DFT results

MgCd2Zn2Te5 in Imm2, (001) biaxial strain, ε = -1%
functional: PET-OMAD-S (machine-learned potential)
energy relative to the unstrained cell: 0.894 meV/atom
mean in-plane stress, positive in tension: -0.460 GPa

In2S2Se in Cc, -4.5% biaxial strain in the (001) plane, other dimensions held
functional: PET-MAD-S 1.6 (machine-learned potential)
energy relative to the unstrained cell: 60.96 meV/atom
mean in-plane stress, positive in tension: -10.29 GPa

rhombohedral Bi in R-3m, +0.75% biaxial strain in the (0001) plane
functional: PET-MAD-S 1.6 (machine-learned potential)
energy relative to the unstrained cell: 0.629 meV/atom
mean in-plane stress, positive in tension: 0.365 GPa

WSSe, sheet, -1.6% biaxial strain in its plane
functional: Stillinger-Weber (force field)
energy relative to the unstrained cell: 7.427 meV/atom
mean in-plane stress, positive in tension: -2.589 N/m

In3PAs2 in Pmm2, (001) biaxial strain, ε = +2%
functional: r2SCAN
energy relative to the unstrained cell: 5.499 meV/atom
mean in-plane stress, positive in tension: 1.567 GPa

ScPb2NbO6 in Amm2, -1.5% equibiaxial strain in (001), other strain components zero
functional: PET-OMAD-S (machine-learned potential)
energy relative to the unstrained cell: 5.690 meV/atom
mean in-plane stress, positive in tension: -4.627 GPa

GeSiN2O in P21, +3% equibiaxial strain in (100), other strain components zero
functional: SevenNet-0 (machine-learned potential)
energy relative to the unstrained cell: 18.50 meV/atom
mean in-plane stress, positive in tension: 7.454 GPa

BaSrZr2O6 in Amm2, under uniaxial strain of -0.5% in the [001] direction
functional: rigid-ion Morse (force field)
remark: doubtful
energy relative to the unstrained cell: 0.260 meV/atom
uniaxial stress, positive in tension: -1.148 GPa

TaNbN2 in P-6m2, +2% biaxial strain in the (0001) plane, other dimensions held
functional: PET-OMAD-S (machine-learned potential)
energy relative to the unstrained cell: 17.73 meV/atom
mean in-plane stress, positive in tension: 13.00 GPa

Cs2HF in R-3m, uniaxial ε_[0001] = +2.4%, ε⊥ = 0
functional: PBE
energy relative to the unstrained cell: 1.019 meV/atom
uniaxial stress, positive in tension: 0.551 GPa

SiGe in R-3m, +1.5% biaxial strain in the (0001) plane, other dimensions held
functional: MACE-MPA-0 (machine-learned potential)
energy relative to the unstrained cell: 5.752 meV/atom
mean in-plane stress, positive in tension: 2.732 GPa

Au7Cu in C2/m, +3% biaxial strain in the (100) plane
functional: MACE-MPA-0 (machine-learned potential)
energy relative to the unstrained cell: 10.88 meV/atom
mean in-plane stress, positive in tension: 3.054 GPa